DFT results

crystal  case  theory  remark  infrared intensity per cell for polarization perpendicular to the surface [km/mol]
α-cristobalite SiO2(101) with 4.9 single silanols per nm²  band of the bend of OH bonded to Si (the highest in wavenumber of 3 such; one mode per cell) at the reacting site after the step O-SiH2I* + H2O → O-SiH2(OH)* + HI (earlier: SiH2I2 binds at O-H and loses I as HI), 1.6 nm² cell  rev-vdW-DF2  not checked against measurements; the product may have lower forms  2.0